{"compound": "VNb₂Rh₃", "space_group": "P4/mmm", "method": "r2SCAN+rVV10", "density of electronic states g(E) within roughly 0.2 eV on either side of the Fermi level [states/eV per atom]": 0.908}
{"compound": "Pd₂AuIn₄", "space_group": "C2/m", "system": "+4.5% [010]/[001] shear strain", "method": "r2SCAN", "remark": "doubtful: the k-mesh, or the interpolation on it, may be too coarse", "wavenumber of the lowest-lying optical phonon at the Brillouin zone centre (negative if imaginary) [cm-1]": 60.57}
{"compound": "rhombohedral FeF₃", "method": "PBEsol", "remark": "not the ground state", "magnetization M [μB/atom]": 1.25}
{"compound": "B-V₂O₅", "space_group": "C2/c", "system": "under biaxial strain of +1.5% in the (010) plane", "method": "PBEsol", "strain energy [meV atom⁻¹]": 3.712, "mean in-plane stress (negative in compression) [GPa]": 3.861}
{"compound": "AuGaSe₂", "space_group": "C2/m", "method": "r2SCAN", "remark": "doubtful: this method may have relaxed the cell to another structure than the given one", "computed Eg [eV]": 0.20}
{"compound": "MgTaZn₂", "space_group": "Fm3̄m", "method": "BEEF-vdW", "computed Eg [eV]": 0.00}
{"compound": "BePb₄SSe₄", "space_group": "R3m", "method": "r2SCAN", "hole effective mass (harmonic mean over directions) [m_0]": 0.630}
{"compound": "NaBC", "space_group": "P6₃/mmc", "system": "under biaxial strain of -1.5% in the (0001) plane", "method": "PBEsol", "strain energy [meV atom⁻¹]": 8.018, "mean in-plane stress (negative in compression) [GPa]": -9.187}
{"compound": "HgTlInSnBr₄", "space_group": "Cm", "method": "HSEsol", "mean atomic volume [Å^3/atom]": 31.8}
{"compound": "Sr5MgSe4S2", "space_group": "C2/m", "method": "r2SCAN", "ε∞ (isotropic average)": 4.743, "mean long-wavelength refractive index": 2.178}
{"compound": "HfV₂Al₄", "space_group": "I4/mmm", "method": "MS-PBEl", "mean atomic volume [Å^3/atom]": 15.7}
{"compound": "Ag₂ZnSnS₃Se", "space_group": "P1", "method": "HSEsol", "computed Eg [eV]": 1.43}
{"compound": "MgHgGe2As4", "space_group": "I-4", "system": "-2.4% uniaxial strain along [001]", "method": "PET-OMAD-S (machine-learned potential)", "wavenumber of the lowest-lying optical phonon at the Brillouin zone centre (negative if imaginary) [cm-1]": 29.36}
{"compound": "TaMo4CN4", "space_group": "P3m1", "method": "r2SCAN", "mean atomic volume [Å^3/atom]": 10.3}
{"compound": "Ti₆MoSn", "space_group": "Pm3̄", "method": "PET-MAD-S 1.6 (machine-learned potential)", "formation energy from the elements [eV per atom]": -0.15}
{"compound": "Tl2SbBi", "space_group": "I-42d", "method": "HSE06", "formation energy from the elements [eV per atom]": 0.12}